Simulation summary

Task: estimate the WC result for a nanosheet of cobalt dioxide.
Answer: magnetization M 0.3 μB/atom

In experiments on Fe2C (χ, C2/c), the saturation moment per atom is 1.17 μB.
Q: What does PBEsol give for Fe2C [Pnnm] (spins alternating (001) planes)?
A: The magnetization M is 0.0 μB/atom.

Q: What does SCAN give for hexagonal MoVS₂Se₂ [P6̄m2] (+2.4% biaxial strain in the (0001) plane)?
A: The magnetization M is 0.2 μB/atom.

Q: What does PBE+D3(BJ) give for trigonal VPtSe₄ [P3̄m1]?
A: The magnetization M is 0.2 μB/atom.

Q: What does LDA give for Heusler ZnCo₂Ge?
A: The magnetization M is 0.0 μB/atom.

Task: estimate the rSCAN result for tetragonal La₂ZnVO₆ [P4/mmm].
Answer: magnetization M 0.1 μB/atom

Q: What does PBE give for trigonal Co₂PCl [P3m1]?
A: The magnetization M is 0.5 μB/atom.

Task: estimate the optB88-vdW result for monoclinic NbMoIr₃Co₃ [Pm].
Answer: magnetization M 0.1 μB/atom

Q: What does PBE+D3(BJ) give for trigonal V₂SeTe₃ [P3m1]?
A: The magnetization M is 0.3 μB/atom.

Measurements on BiFeO3 (perovskite) find a saturation moment per atom of 0.01 μB (in a saturating field, 5 K, weak ferromagnetism of canted antiferromagnet, epitaxial film, SQUID magnetometry).
Q: What does PBE+U give for rhombohedral BiFeO3 [R3c] (+0.75% biaxial strain in the (0001) plane)?
A: The magnetization M is 0.0 μB/atom.

Q: What does LDA (VWN)+U give for BaFe2HfO6 [R3]?
A: The magnetization M is 0.0 μB/atom.

Experiment gives unstrained FePd3 (Cu3Au type, Pm-3m) a saturation moment per atom of 1 μB (approximate value).
Q: What does PBE give for L12 FePd₃ (+2.4% biaxial strain in the (110) plane)?
A: The magnetization M is 1.1 μB/atom.

Task: estimate the r2SCAN result for rhombohedral InFeO₃ [R3̄c] (on the lattice of InAlO3).
Answer: magnetization M 0.9 μB/atom

Q: What does AM05 give for rhombohedral Fe₄CoNi₂ [R3̄m]?
A: The magnetization M is 2.0 μB/atom.

Q: What does PBE give for orthorhombic PtNi₂ [Cmcm]?
A: The magnetization M is 0.5 μB/atom.

Q: What does PBEsol give for monoclinic TiTa₃O₈ [P2/m]?
A: The magnetization M is 0.1 μB/atom.

Task: estimate the HSE06 result for orthorhombic VNbO₄ [Pmma] (spins ferromagnetic).
Answer: magnetization M 0.3 μB/atom

Task: estimate the r2SCAN result for rhombohedral Li₂Co₃SbO₈ [R3̄m].
Answer: magnetization M 0.0 μB/atom

Q: What does PBEsol give for cubic TiNi₃ [Pm3̄m] (on the lattice of TiPt3)?
A: The magnetization M is 0.0 μB/atom.

Task: estimate the optB88-vdW result for orthorhombic RuCo [Cmmm].
Answer: magnetization M 1.1 μB/atom

In the lab, Ni (bcc, Im-3m) shows a saturation moment per atom of 0.52 μB (film under 3.5 nm thick on GaAs(001)).
Task: estimate the r2SCAN result for Ni [Im-3m].
Answer: magnetization M 0.6 μB/atom

Q: What does PBE give for cubic La₂RuMnO₆ [Fm3̄m]?
A: The magnetization M is 0.4 μB/atom.

Q: What does PW91 give for hexagonal TaCrN₂ [P6̄]?
A: The magnetization M is 0.3 μB/atom.

Experiment gives FeCo (Pm-3m) a saturation moment per atom of 2.42 μB (ordered alloy).
Q: What does PBEsol give for B2 FeCo [Pm-3m]?
A: The magnetization M is 2.2 μB/atom.

Q: What does r2SCAN give for tetragonal BaMnSb₂ [I4/mmm] (+1.5% uniaxial strain along [110])?
A: The magnetization M is 0.0 μB/atom.

Task: estimate the PBE result for tetragonal Lu₅Ni₂Bi [I4/mcm].
Answer: magnetization M 0.0 μB/atom

Task: estimate the LDA result for tetragonal Hf₅Co₄Ni [P4/mmm].
Answer: magnetization M 0.0 μB/atom

Q: What does PBE+U give for orthorhombic Gd₂GaAl₂ [Fdd2]?
A: The magnetization M is 3.1 μB/atom.

Task: estimate the PBE result for orthorhombic Zr₃MnNi₂Ge₆ [Immm].
Answer: magnetization M 0.0 μB/atom

Q: What does rSCAN give for cubic Mn₃Fe₅ [Im3̄m]?
A: The magnetization M is 1.8 μB/atom.

Task: estimate the r2SCAN result for rhombohedral ZnMnS₂ [R3m] (remark: not the ground state).
Answer: magnetization M 1.2 μB/atom

Q: What does PBEsol give for orthorhombic HfWTi₂O₈ [C222] (+3% biaxial strain in the (001) plane, other dimensions held)?
A: The magnetization M is 0.1 μB/atom.